layered hexagonal polymorph of AlN (kept unbuckled) containing 8.33% beryllium in its cation sublattice and 8.33% oxygen in its anion sublattice, stress-free, one quasi-random Al44Be4N44O4 cell; DFT-PBEsol (remark: not checked against measurements); energy relative to the wurtzite phase 185.9 meV per formula unit
hexagonal wurtzite Al0.67Sc0.33N(0001) slab between the Ti-terminated (111) surfaces of two TiN electrodes shorted together, 8 cation planes thick, ordered alloy with zigzag chains of the rarer cation, rock-salt TiN strained to fit the film, single domain, with 1/3 N added for each outermost cation at its top interface, polarized away from the top interface; TASK on r2SCAN+rVV10 geometries (remark: not checked against measurements; the electrode is strained by up to 5.6%; an interface reacted; carriers spilled into the film in r2SCAN+rVV10, so barriers and fields reflect a pinned band edge, not the interface); out-of-plane electric field in the film (negative if it opposes the polarization) 13.5 MV/cm
dissociation AlH2(Me-amd)* → AlH2* + Me-amd* on the Ir(111) surface, Me-amd: N,N'-dimethylacetamidinate; harmonic transition-state theory on RPBE//rev-vdW-DF2; log10 of the reaction probability per collision from the gas (300 °C) 0.0
amorphous MoO3 with 4.1 OH/nm² (model of the native oxide on Mo), reaction O-H* + Hf(NMe2)4 → O-Hf(NMe2)3* + HNMe2 (Hf(NMe2)4 = tetrakis(dimethylamido)hafnium) at a full inhibitor layer of (dimethylamino)trimethylsilane (bound by SiMe3(NMe2) + H* → SiC3H9* + C2H7N; 2.7 per nm²), 1.46 nm² cell, gas at 10 Pa; transition-state theory on r2SCAN+rVV10 (remark: not checked against measurements; a surface atom is drawn up, over an unknown barrier; from a constrained structure, not a true saddle; may be too low, as electrons probably enter the slab's coarsely sampled conduction band; one patch of a glass that a learned potential made; the top may be a constrained point on the way into the layer; with estimated vibrations); log10 of the net rate per site in s⁻¹, ignoring competing reactions (150 °C) -3.8; log10 of the net rate per site in s⁻¹, ignoring competing reactions (250 °C) -3.8; log10 of the net rate per site in s⁻¹, ignoring competing reactions (350 °C) -3.7
zirconium trialuminide [Pm-3m], vacancies created by randomly removing Al atoms, 5.8 per 100 lattice sites, or 8% of the Al sites, atoms at rest, averaged over directions; LDA + Kubo-Greenwood on PBEsol geometries (remark: not checked against measurements); residual resistivity 35.1 μΩ cm; residual resistivity per defect concentration 6.1 μΩ cm per % of sites
ruthenium [P63/mmc], (1 1 -2 14) facet, unreconstructed, vicinal to (0001); RPBE on rescaled PBEsol geometries (remark: not checked against measurements); surface energy 2.68 J/m2
amorphous SiO2 with 4.1 OH per nm², carrying the product of O-H* + Ru(PhEt)(Et-chd) → O-Ru(PhEt)(Et-chd·H)*, reaction Ru(PhEt)(Et-chd·H)* + H2 → RuH(PhEt)* + Et-chd·H2, 1.45 nm² cell, gas at 10 Pa; transition-state theory on rev-vdW-DF2//r2SCAN+rVV10 (remark: not checked against measurements; a higher saddle may lie on the way; a lower path may exist; one patch of a glass that a learned potential made; the precursor's own reaction is doubtful; the slab has a lower form); log10 of the net rate per site in s⁻¹, ignoring competing reactions (150 °C) -6.4; log10 of the net rate per site in s⁻¹, ignoring competing reactions (250 °C) -4.5; log10 of the net rate per site in s⁻¹, ignoring competing reactions (350 °C) -3.2; log10 of the net rate per site in s⁻¹, ignoring competing reactions (450 °C) -2.3
unpassivated W(110) surface, reaction H2 → H* + H* (dissociative adsorption), 1.13 nm² cell; RPBE//r2SCAN+rVV10 (remark: r2SCAN+rVV10 missed its lab check on barriers); activation barrier (from the adsorbed state) 0.05 eV; transition-state energy (relative to the separated reactants) -0.17 eV; reverse barrier 1.05 eV